Calculations on alpha-cristobalite silicon(IV) oxide with r2SCAN yield a relative energy vs. the I$\bar{4}$2d polymorph of 0.970 meV/atom.

Calculations on disodium tetrasulfide (space group P$\bar{3}$m1) with vdW-DF-C09 (remark: doubtful: it includes the strain energy of another functional's geometry) yield a relative energy vs. the I$\bar{4}$2d polymorph of 753.1 meV/atom.

With PET-MAD-S 1.6 (machine-learned potential), we obtain for AgInSe2 (space group R3m) a relative energy vs. the I$\bar{4}$2d polymorph of 83.09 meV/atom.

With LDA (VWN), we obtain for silicon(IV) sulfide (space group Pa$\bar{3}$) (remark: doubtful: it includes the strain energy of another functional's geometry) a relative energy vs. the I$\bar{4}$2d polymorph of 339.2 meV/atom.